PBEsol gives tetragonal Yb2Eu2Bi2O (No. 139) (remark: 4f moments left out) a spin polarisation near the Fermi level of 98.30 % and a largest spin moment on one atom of 6.615 μB.
PET-OMAD-S (machine-learned potential) predicts that monoclinic Rh3ReAs4 (No. 6) (under biaxial strain of +1% in the (001) plane) has a volume of 15.5 Å³/atom.
PBEsol gives rhombohedral Ca2OsBiO6 (No. 148) (-3% biaxial strain in (0001), no Poisson relaxation) a largest spin moment on one atom of 1.903 μB, an energy relative to the unstrained cell of 29.06 meV/atom and a mean in-plane stress, positive in tension of -12.83 GPa.
GAM gives rhombohedral Cs5CuAs2 (No. 166) a formation energy of -0.10 eV/atom.